First-principles data

formula	system	method	remark	result
Ni(CO)3 adsorbed on Ni/Si-terminated NiSi(010) (axes b < a < c)	-	rev-vdW-DF2	-	d(Ni_ads–Si_surf), shortest 2.28 angstrom; shortest bond between an Ni atom of the adsorbate and an Ni atom of the surface 2.42 angstrom; d(C_ads–Si_surf), shortest 2.03 angstrom; d(C_ads–Ni_surf), shortest 1.91 angstrom; maximum Ni-C bond length within the adsorbate 2.15 angstrom; maximum C-O bond length within the adsorbate 1.19 angstrom
gaseous CuCl2	name: copper dichloride	binary-encounter-Bethe (BEB) theory on Hartree-Fock orbitals with an ωB97M-V threshold	not checked against measurements; Hartree-Fock's electronic state may differ from DFT's	electron collisional ionisation rate coefficient in a Maxwellian plasma with kT_e = 2 eV 1.7e-16 m³/s; electron collisional ionisation rate coefficient in a Maxwellian plasma with kT_e = 3 eV 1.7e-15 m³/s; electron collisional ionisation rate coefficient in a Maxwellian plasma with kT_e = 5 eV 1.2e-14 m³/s; electron collisional ionisation rate coefficient in a Maxwellian plasma with kT_e = 10 eV 6.3e-14 m³/s
single Pd adatom on a WSe$_2$ monolayer	adsorption only, no surface reaction	HSE06+D3(BJ)//r²SCAN+rVV10	the same calculation in r2SCAN+rVV10 missed its lab check	single-atom adsorption strength relative to the gas-phase atom (higher = more strongly bound) 2.04 eV
cation-codoped polar orthorhombic Hf$_{0.5}$Zr$_{0.5}$O$_2$ containing La (6.25% of cation sites) and Ta (6.25% of cation sites)	(001) film, -2% biaxial strain, one Hf$_{14}$Zr$_{14}$La$_2$Ta$_2$O$_{64}$ SQS	r2SCAN meta-GGA	not checked against measurements	lattice parameter a 5.185 angstrom; b-axis lattice parameter 4.987 angstrom; c lattice parameter 5.184 angstrom